At the r2SCAN+rVV10 level, Ba2Ca3Bi4 [P21/c] shows a hole mass (along b) of 0.28 m_e, a hole mass (at 8° from c) of 0.73 m_e and a hole mass (at 8° from the normal to the bc plane) of 2.9 m_e. According to DFT-r2SCAN, CuF3Fr [P4/mbm, tetragonal] has a hole mass (in the ab plane) of 3.8 m_e. At the DFT-r2SCAN level, Ac2O6Os [P2_1/c, monoclinic] shows a hole mass (along b) of 4.6 m_e, a hole mass (along a) of 5.8 m_e and a hole mass (normal to the ab plane) of 14 m_e. At the r2SCAN+rVV10 level, Be2Cl8CsSb [R-3, rhombohedral] shows a hole mass (in the ab plane) of 3.0 m_e and a hole mass (along c) of 3.1 m_e. At the DFT-r2SCAN level, GdO8P2Tm [I-4m2, tetragonal] shows a hole mass (in the ab plane) of 2.5 m_e and a hole mass (along c) of 8.1 m_e. At the DFT-r2SCAN level, YAg(CO3)2 [C2/c] shows a hole mass (at 13° from c) of 13 m_e, a hole mass (at 13° from the normal to the bc plane) of 22 m_e and a hole mass (along b) of 31 m_e. At the r2SCAN+rVV10 level, C7H5Br2NO [P2_12_12_1, orthorhombic] shows a hole mass (along c) of 4.9 m_e, a hole mass (along a) of 6.8 m_e and a hole mass (along b) of 10 m_e. At the DFT-r2SCAN level, N4Sm2U [Pbam, orthorhombic] shows a hole mass (along b) of 1.1 m_e, a hole mass (along c) of 1.3 m_e and a hole mass (along a) of 1.8 m_e. According to r2SCAN+U+rVV10, Cl8Mn2PbTl [P-3, trigonal] has a hole mass (in the ab plane) of 5.2 m_e and a hole mass (along c) of 3.1 m_e. According to DFT-r2SCAN, Bi2O5S [P1, triclinic] has a hole mass (at 36° from c) of 0.54 m_e, a hole mass (at 44° from the normal to the bc plane) of 1.4 m_e and a hole mass (at 22° from the normal to the ac plane) of 2.8 m_e. According to DFT-r2SCAN, Cs2F12Rh3Tl [R-3m, rhombohedral] has a hole mass (in the ab plane) of 11 m_e and a hole mass (along c) of 3.2 m_e. According to DFT-r2SCAN, CsO8S2Tl [R-3, rhombohedral] has a hole mass (in the ab plane) of 5.6 m_e and a hole mass (along c) of 6.5 m_e.